DFT results

Within PET-OMAD-S (machine-learned potential), the (11-20) surface of Ga2NP in P3m1 (3.5 Å film) is found to have a surface energy per unit area of 0.41 J m-2.

Within DFT (PBEsol), a (010) slab of GeSiC in Imm2, no. 44 (3.4 Å thick) is found to have a surface energy per unit area of 0.96 J m-2.

Within DFT (PBEsol), a (010) slab of alumotantite (AlTaO4) (16.9 Å thick) is found to have a surface energy per unit area of 1.38 J m-2.

A (11-20) slab of CaFCl in P63/mmc, no. 194 (9.8 Å thick) was studied in DFT (PBE), where its surface energy per unit area equals 0.51 J m-2.